Calculated properties

The (010) surface of Rb<sub>2</sub>Cd<sub>2</sub>OSe<sub>2</sub> (space group C2/m) (4.3 Å film) was studied in r2SCAN meta-GGA, where its surface energy γ equals 0.4 J m-2. Ba<sub>3</sub>Mg<sub>2</sub>As<sub>4</sub> (space group C2/m) was studied in SevenNet-l3i5 (machine-learned potential) (remark: without LO-TO splitting), where its top zone-centre optical mode equals 223 cm⁻¹. Within HSE06 hybrid DFT, the (100) surface of In<sub>2</sub>GaAs<sub>2</sub>Sb (space group I-4m2) (6.4 Å film) is found to have an IP of 4.9 eV. A neutral Ge vacancy (site 2 of 2) in Zn3Ga2Ge3N8 (space group P-4) (32-atom cell) was studied in M08-HX, where its computed energy separation between the highest filled and lowest empty states equals 2.887 eV, its total spin magnetic moment of the cell equals 4 μB and its maximum local spin moment equals 0.554 μB. The (10-10) surface of La<sub>3</sub>Pd<sub>2</sub>CuAl<sub>3</sub> (space group P-62m) (6.3 Å film) was studied in DFT (PBEsol), where its work function Φ equals 2.7 eV. The (100) surface of ZrTi<sub>3</sub>Ge<sub>2</sub> (space group I4mm) (5.6 Å film) was studied in HSEsol, where its electronic density of states near the Fermi level (within about 0.2 eV) equals 0.776 states/eV per atom. Within HISS, Vac<sub>O</sub> (q = 0) (site 1 of 4) in UCu<sub>2</sub>P<sub>2</sub>O<sub>10</sub> (space group C2/m) (30-atom cell) is found to have a computed energy separation between the highest filled and lowest empty states of 1.811 eV, a total spin magnetic moment of the cell of 0.000 μB and a maximum local spin moment of 0.817 μB. The (110) surface of Mn<sub>2</sub>Ag<sub>2</sub>AsS<sub>6</sub> (space group C2/m) (10.1 Å film) was studied in HSE06 hybrid DFT (remark: not the ground state; doubtful), where its work function Φ equals 5.1 eV. Within r2SCAN meta-GGA, the (10-10) surface of La<sub>2</sub>Pd<sub>6</sub>Al (space group P-3m1) (5.0 Å film) is found to have a surface energy γ of 1.2 J m-2. Within HSE06 hybrid DFT, the (100) surface of KAuBr<sub>3</sub> (space group C2/m) (21.5 Å film) is found to have an EA of 5.0 eV. Mg<sub>2</sub>HfZn<sub>3</sub> (space group P4/mmm) was studied in PET-OMAD-S (machine-learned potential), where its mean atomic volume equals 17 Å³/atom. Within r2SCAN meta-GGA, LaAuPt<sub>2</sub> (space group Cmcm) is found to have an enthalpy of formation of -0.8 eV per atom.